Computed values

Task: estimate the N12-SX result for ZnScRbBr₆ [#149].
Answer: calculated band gap Eg 4.21 eV

Q: What does MACE-MPA-0 (machine-learned potential) give for ZnIrSr₂ [#160] (remark: without LO-TO splitting)?
A: The highest phonon wavenumber at q = 0 (without LO–TO splitting) is 204 cm-1.

Q: What does HSE06 give for ordered Si₀.₅Ge₀.₅C [#40]?
A: The calculated band gap Eg is 0.00 eV.

Q: What does r2SCAN-L give for SnCdPb₃S₅ [#160]?
A: The heat of formation is -0.64 eV atom⁻¹.

Task: estimate the vdW-DF3-opt2 result for Re₃Nb [#131].
Answer: volume 15.5 Å^3/atom

Q: What does r2SCAN+rVV10 give for Au₂ZnF₈ [#12] (remark: doubtful)?
A: The harmonic mean of the directional hole effective masses is 3.416 m0.

Task: estimate the rigid-ion Morse (force field) result for ordered Sn₀.₅Ge₀.₅O₂ [#47] (under uniaxial strain of +4.5% in the [100] direction).
Answer: volume 10.9 Å^3/atom

Task: estimate the PBEsol result for ZrSi3C4 [P-4m2] (remark: doubtful).
Answer: static dielectric constant κ 15.7